At the r²SCAN+rVV10 level, ZnGaAl2 (space group R3m, #160) shows a bulk modulus of 85 GPa.

At the r2SCAN level, Nb2BN (space group Cmcm, #63) shows a bulk modulus of 299 GPa.

According to PBEsol, LiCuSi (space group Pnma) has a bulk modulus of 75 GPa.

At the r2SCAN level, Li2MgNb4O8 (space group P2/m, #10) shows a bulk modulus of 171 GPa.